Simulation summary

Task: estimate the RPBE//rev-vdW-DF2 result for the decomposition of surface-bound CH3C(O)CHC(CH2)O to surface-bound CH2C(O)CHC(CH2)O and hydrogen adatom on Rh(111).
Answer: activation energy from the adsorbed reactant 0.52 eV

Task: estimate the ωB97M-V/SMD//B3LYP-D4 result for Si–Si bond rupture in aqueous medium with HF2⁻ as the etching species (silicon represented by the cluster SiHF2–SiH3) (3 added explicit waters, c(etchant) = 1 mol/L, along the associative path) (remark: this method missed its lab check).
Answer: electronic energy of the third intermediate relative to the separated reactants (with the bond broken and a new group on the center) -39.4 kJ/mol, electronic energy of the fourth transition state relative to the separated reactants (2 H transfers) -36.5 kJ/mol and electronic energy of the product complex relative to the isolated reactants -200.2 kJ mol⁻¹

Task: estimate the r²SCAN-D4//ωB97X-D3(BJ) result for the gas-phase dissociation Ir(acac)(CO) → Ir(acac) + CO (acac: acetylacetonato) (remark: not checked against measurements).
Answer: BDE(0 K) 3.43 eV

Q: What does r²SCAN ΔSCF on r²SCAN+rVV10 geometries give for a Sn atom (in C6H18N3Sn; bonded to 3 N, and to Si of the surface) of reacted Sn(NMe2)4 (split into C6H18N3Sn (on Si) and C2H6N (on Si)) on dimerized Si(100) (2×1) with a monolayer of H, one on each dimer atom (coverage = 0.85/nm2) (remark: not checked against measurements; other products may be lower)?
A: The core-level Sn 3d5/2 binding-energy shift (relative to Sn bonded to 4 N in gaseous Sn(NMe2)4) is -1.07 eV, the initial-state part of the Sn 3d5/2 shift (relative to Sn bonded to 4 N in gaseous Sn(NMe2)4) is 0.52 eV and the final-state (screening) part of the Sn 3d5/2 shift (relative to Sn bonded to 4 N in gaseous Sn(NMe2)4) is -1.59 eV.

Q: What does r²SCAN on HSE06 geometries give for Li at an interstitial site in alpha-quartz SiO2 (space group P3_221) (charge 0, spin 1/2, about C1 symmetry, nucleus: O with 2 Si at 1.61 to 1.75 Å and 1 Li at 1.86 Å, 1.75 Å from the atom with the most spin) (remark: this charge is never the stable one; its structure isn't quite that of the measured centre; in a test radical the isotropic part was over 25% off the all-electron value)?
A: The a_iso(¹⁷O) is -12.0 MHz and the oxygen-17 anisotropic hyperfine constant b, defined by A∥ = a + 2b is -0.97 MHz.

Q: What does HSE06+D3(BJ)//r²SCAN+rVV10 give for a 2-atom tungsten cluster supported on monolayer HfS2 in the 1T phase (lowest-lying isomer found, unreacted with the support) (remark: the same calculation in r2SCAN+rVV10 missed its lab check; rests on an intact structure that is metastable against reacting with the surface)?
A: The energy gain per atom on clustering of isolated adatoms (positive if clustering is favorable) is -0.52 eV, the adatom detachment energy (one atom, final state an isolated adatom) is -1.04 eV and the cohesive energy per atom of the adsorbed cluster, including its bonding to the surface, vs. free atoms (positive = bound) is 3.96 eV.

Q: What does HSE06 ΔSCF on r²SCAN+rVV10 geometries give for a C atom (in C2H6Al; bonded to 3 H and Al; one of 2 alike) of reacted AlMe3 (split into C2H6Al (on Ge) and CH3 (on Ge)) on bare Ge(100), with buckled dimers (p(2×2)) (coverage 0.78 per nm²) (remark: not checked against measurements; other products may be lower)?
A: The ΔBE(C 1s) vs. C bonded to 3 H and Al in AlMe3(g) is -1.03 eV.

Task: estimate the transition-state theory on HSE06-D3(BJ)//r²SCAN+rVV10 result for the reaction Ru(tmm)(CO)3 → Ru(tmm)(CO)2* + CO (Ru(tmm)(CO)3 = tricarbonyl(trimethylenemethane)ruthenium) at a full inhibitor layer of ethanol (bound by EtOH + OH* → C2H5O* + H2O; 5.6 per nm²), less one molecule per cell, on Cu2O(100) with 5.6 bridging OH per nm² (a model of copper's native oxide) (1.43 nm² cell, gas at 10 Pa) (remark: not checked against measurements; with estimated vibrations).
Answer: Arrhenius activation energy of the surface reaction starting from the adsorbed state at 250 °C 3.31 eV, log10 of the forward rate constant from the adsorbed state (s⁻¹) at 250 °C -19.5, lg(k_rev/s⁻¹), T = 250 °C -1.9, Arrhenius activation energy for desorption of the gaseous product at 250 °C 0.97 eV, base-10 logarithm of the product desorption rate constant in s⁻¹ at 250 °C 6.4 and lg of the reactive collision probability at the surface at 250 °C -31.6